When Oᵢ⁰ in monoclinic PtAu₂Cu₃ (C2/m) (36-site supercell) is calculated with DFT-r2SCAN, the maximum atomic displacement in the host lattice is 0.450 Å.
We ran DFT-r2SCAN on P_{Cu}⁰ (site 2 of 2) in triclinic MgCu₂P₂O₈ (P1) (26-site supercell) and found that its average outward movement of the atoms coordinating the defect site is -0.041 Å and its maximum atomic displacement in the host lattice is 0.690 Å.